Computed values

Task: estimate the DFT-HSE06 result for Zn on Si's site in diamond cubic Si (space group Fd-3m) (charge -1, spin 1/2, about Cs symmetry, nucleus: Si with 4 Si at 2.36 Å, 5.94 Å from the atom with the most spin, mean of 2 alike) (remark: the isotropic part lacks core polarization).
Answer: isotropic ²⁹Si hyperfine coupling a -12.9 MHz and axial ²⁹Si hyperfine coupling b (A∥ = a + 2b) -4.25 MHz